[r2SCAN meta-GGA] Hf₄Bi₄Ba₃K₅O₂₄ (P-42m, tetragonal): energy of formation = -2.35 eV per atom
[r2SCAN+rVV10] Pt₉Nb₂B₄ (P4/mmm, tetragonal): energy of formation = -0.29 eV per atom
[r2SCAN meta-GGA] Zn₃Tl₂S₄ (C222, orthorhombic): energy of formation = -0.70 eV per atom
[vdW-DF3-opt2] Ta₃TiS₂ (P4/nmm, tetragonal): energy of formation = -0.82 eV per atom
[r2SCAN meta-GGA] MgPdCd2 (I4/mmm): energy of formation = -0.37 eV per atom
[r2SCAN+rVV10] Sb₃AsN₂₆ (P-1, triclinic): energy of formation = 0.57 eV per atom
[r2SCAN meta-GGA] Co₅Ge (P-62m, hexagonal): energy of formation = 0.03 eV per atom
[r2SCAN meta-GGA] Fe₃MnTh₄Si₄ (P-42m, tetragonal): energy of formation = -0.50 eV per atom
[r2SCAN meta-GGA] Ta3Co2Si (Fd-3m): energy of formation = -0.36 eV per atom
[r2SCAN+rVV10] TaS₃ (P2₁/m, monoclinic), no spin: energy of formation = -0.96 eV per atom
[r2SCAN+rVV10] AlP (Pbca, orthorhombic): energy of formation = -0.68 eV per atom [measured: AlP (F-43m): formation enthalpy = -39.8 kcal/mol (298 K)]
[r2SCAN+rVV10] InAlO3 (Pnma): energy of formation = -2.59 eV per atom